Calculated properties

Experiment gives Al2Te3 (phase not stated) a formation enthalpy of -78 kcal/mol (298 K, combustion microbomb calorimetry). aluminium telluride (Cc) was studied in r2SCAN+rVV10, where its formation energy from the elements equals -0.53 eV per atom.
Cu3Au4 (I4/mmm) was studied in r²SCAN, where its formation energy from the elements equals -0.03 eV per atom.
Cs3PaSn2Te6 (C2/m) was studied in r2SCAN+rVV10, where its formation energy from the elements equals -0.95 eV per atom.
Within r²SCAN, BaAu3Sn4 (P4/mmm) is found to have a formation energy from the elements of -0.40 eV per atom.
Within r²SCAN, kirchhoffite (CsSi2BO6) is found to have a formation energy from the elements of -2.86 eV per atom.
LaCeAg2Sb4 (P4mm) was studied in r2SCAN+rVV10, where its formation energy from the elements equals -0.82 eV per atom.
Within r²SCAN, Sc2Zn16Sn (R3m) is found to have a formation energy from the elements of -0.18 eV per atom.
UPu4O10 (I4/m) was studied in r²SCAN, where its formation energy from the elements equals -3.62 eV per atom.
Within r²SCAN, SrAu9Al3 (C2/m) is found to have a formation energy from the elements of -0.43 eV per atom.
Within r²SCAN, Ca2AgTaO6 (P21/m) is found to have a formation energy from the elements of -2.50 eV per atom.
Ca6Pd5Sn (Immm) was studied in r²SCAN, where its formation energy from the elements equals -0.64 eV per atom.
CaIrPtAl2 (P4/nmm) was studied in r²SCAN, where its formation energy from the elements equals -1.00 eV per atom.
La2ZnAl (Pmm2) was studied in r²SCAN, where its formation energy from the elements equals -0.36 eV per atom.
Sr3MgIn12 (P4/mmm) was studied in r²SCAN, where its formation energy from the elements equals -0.31 eV per atom.
Rb2MnP4O12 (P21/c) was studied in r2SCAN+U, where its formation energy from the elements equals -2.50 eV per atom.
Within r²SCAN, CrPd12In3 (P4/mmm) is found to have a formation energy from the elements of -0.40 eV per atom.